First-principles data

According to r²SCAN, intermetallic Tb4Ni10Ga21 in No. 12 has a 5d-projected electron count per Tb site in the occupied bands of 2.5, a centre of gravity of the occupied Tb 5d states with respect to the Fermi energy of -2.99 eV, a 3d-projected electron count per Ni site in the occupied bands of 8.9, a centre of gravity of the occupied Ni 3d states with respect to the Fermi energy of -2.15 eV, a 4s-projected electron count per Ga site in the occupied bands of 1.1 and a centre of gravity of the occupied Ga 4s states with respect to the Fermi energy of -6.74 eV. At the r²SCAN level, intermetallic LaMg2InSn in No. 107 shows a 5p-projected electron count per In site in the occupied bands of 3.0, a centre of gravity of the occupied In 5p states with respect to the Fermi energy of -2.20 eV, a 5s-projected electron count per Sn site in the occupied bands of 1.5, a centre of gravity of the occupied Sn 5s states with respect to the Fermi energy of -7.88 eV, a 5p-projected electron count per Sn site in the occupied bands of 3.6 and a centre of gravity of the occupied Sn 5p states with respect to the Fermi energy of -2.56 eV. At the r2SCAN+U level, the rubidium cobalt oxide Rb8Co3O8 in No. 12 shows a 4p-projected electron count per Rb site in the occupied bands of 6.0, a Rb 4p-band center vs. VBM (occupied states) of -10.49 eV, a 3d-projected electron count per Co site in the occupied bands of 7.0, a Co 3d-band center vs. VBM (occupied states) of -4.29 eV, a 2p-projected electron count per O site in the occupied bands of 5.2 and an O 2p-band center vs. VBM (occupied states) of -1.94 eV. According to r²SCAN, intermetallic Sr2LaCu6 in No. 191 has a 5d-projected electron count per La site in the occupied bands of 2.4, a centre of gravity of the occupied La 5d states with respect to the Fermi energy of -2.32 eV, a 4f-projected electron count per La site in the occupied bands of 0.2, a centre of gravity of the occupied La 4f states with respect to the Fermi energy of -1.95 eV, a 3d-projected electron count per Cu site in the occupied bands of 9.8 and a centre of gravity of the occupied Cu 3d states with respect to the Fermi energy of -3.05 eV. According to r²SCAN, Ag2VO2(AsO4) in P-1 has a 4d-projected electron count per Ag site in the occupied bands of 9.8, an Ag 4d-band center vs. VBM (occupied states) of -1.70 eV, a 3d-projected electron count per V site in the occupied bands of 2.9, a V 3d-band center vs. VBM (occupied states) of -4.14 eV, a 4s-projected electron count per As site in the occupied bands of 0.5 and an As 4s-band center vs. VBM (occupied states) of -9.59 eV. At the r²SCAN level, the titanium nitride Ti4N in No. 65 shows a 3d-projected electron count per Ti site in the occupied bands of 2.8, a centre of gravity of the occupied Ti 3d states with respect to the Fermi energy of -1.31 eV, a 2p-projected electron count per N site in the occupied bands of 4.2 and a centre of gravity of the occupied N 2p states with respect to the Fermi energy of -5.27 eV. At the r2SCAN+U level, MnCr2Ti3(PO4)6 in P1 shows a 3d-projected electron count per Mn site in the occupied bands of 5.2, a Mn 3d-band center vs. VBM (occupied states) of -2.37 eV, a 3d-projected electron count per Cr site in the occupied bands of 4.3, a Cr 3d-band center vs. VBM (occupied states) of -2.03 eV, a 3d-projected electron count per Ti site in the occupied bands of 1.9 and a Ti 3d-band center vs. VBM (occupied states) of -6.44 eV. According to r²SCAN, Pt5AgAs in P4/mmm has a 4p-projected electron count per As site in the occupied bands of 3.4 and a centre of gravity of the occupied As 4p states with respect to the Fermi energy of -5.73 eV.